First-principles data

Within DFT-PBE, the point defect Ga_Al in fluorite-type Al2Pt (space group Fm-3m, cubic) (1 in 16) is found to have a DOS within ~0.4 eV of E_F of 0.388 states/eV per atom.
Pt3Zn3Al2 (space group Pm) was studied in r²SCAN+SOC, where its DOS within ~0.4 eV of E_F equals 0.280 states/eV per atom.
The point defect Li_Au in LuAu3Al7 intermetallic (space group R-3c, rhombohedral) (1 in 12) was studied in DFT-PBE, where its DOS within ~0.4 eV of E_F equals 0.208 states/eV per atom.
Within DFT-PBE, the neutral point defect C_N in CNTaTi (space group P4/mmm, tetragonal) (32-atom cell) is found to have a DOS within ~0.4 eV of E_F of 0.350 states/eV per atom.
Within DFT (r2SCAN), the neutral point defect Al_i in InAl3C3 (indium aluminum carbide) (space group P-6m2, hexagonal) (28-atom cell) is found to have a DOS within ~0.4 eV of E_F of 0.124 states/eV per atom.
Na2CdPb intermetallic (space group F-43m, cubic) was studied in LAK, where its DOS within ~0.4 eV of E_F equals 0.141 states/eV per atom.
A neutral Se vacancy in TaMoS2Se2 (space group P-6m2) (24-atom cell) was studied in optB88-vdW, where its DOS within ~0.4 eV of E_F equals 0.478 states/eV per atom.
Within DFT-PBE, the neutral point defect N_C in CNTi2 (space group R-3m, rhombohedral) (28-atom cell) is found to have a DOS within ~0.4 eV of E_F of 0.337 states/eV per atom.
The neutral point defect As_Ga in AlAsGaN (space group P3m1, trigonal) (36-atom cell) was studied in DFT (LDA), where its DOS within ~0.4 eV of E_F equals 0.098 states/eV per atom.
Within DFT-PBE, Hf3ScN4 (space group Pm-3m) (remark: doubtful) is found to have a DOS within ~0.4 eV of E_F of 0.268 states/eV per atom.
Within DFT-PBE, the point defect C_N (next to 3 Mo and 3 Nb) in Nb2MoN3 (niobium molybdenum nitride) (space group P-6m2, hexagonal) (1 in 12) is found to have a DOS within ~0.4 eV of E_F of 0.243 states/eV per atom.
Within DFT (r2SCAN), Hf5Zr2N7 (hafnium zirconium nitride) (space group Immm, orthorhombic) is found to have a DOS within ~0.4 eV of E_F of 0.298 states/eV per atom.
CGe3Si2 (space group Imm2, orthorhombic) was studied in GFN1-xTB (tight binding), where its DOS within ~0.4 eV of E_F equals 0.074 states/eV per atom.
Within DFT-PBEsol, Ir is found to have a DOS within ~0.4 eV of E_F of 0.947 states/eV per atom.
CaGaSi3 (calcium gallium silicide) (space group Fmm2, orthorhombic) was studied in DFT-PBE, where its DOS within ~0.4 eV of E_F equals 0.318 states/eV per atom.
Within DFT-PBE, D023 Al3Hf is found to have a DOS within ~0.4 eV of E_F of 0.276 states/eV per atom.